Computed values

With r2SCAN+rVV10, we obtain for Sn-alloyed polar Pca2₁ ZrO2 with Sn on 6.25% of cation sites (Zr30Sn2O64 SQS (one configuration), (001) film strained biaxially by -2%, collective polarization reversal, anions crossing the cation planes, Pbcm-mediated) a V/N_cation at the transition state of 32.55 Å³ and a calculated E_gap (at the transition state) of 4.40 eV.

Calculations on antipolar orthorhombic (Pbca) ZrO2 with Eu on 6.25% of the cation sites and compensating vacancies on 1.56% of the O sites (stress-free, one quasi-random Zr30Eu2O63 cell) with r2SCAN+rVV10 yield a V per cation of 34.13 Å³.

With r2SCAN+rVV10, we obtain for tetragonal (P42/nmc) HfO2 with Ca on 6.25% of the cation sites and W on 6.25% of the cation sites (stress-free, one quasi-random Hf28Ca2W2O64 cell) (remark: the tetragonal cell is distorted, and is tetragonal only on average) a V per cation of 33.59 Å³.

Calculations on wurtzite AlN with Mg and Zr substituting for 25% and 25% of all cations, respectively, and occupying entire [0001] cation columns (Al24Mg12Zr12N48 cell relaxed to zero stress, spatially uniform P reversal passing through the layered hexagonal configuration) with r2SCAN+rVV10 yield a V/N_cation at the transition state of 22.99 Å³, a c/a ratio at the transition state of 1.284 and a calculated E_gap (at the transition state) of 1.98 eV.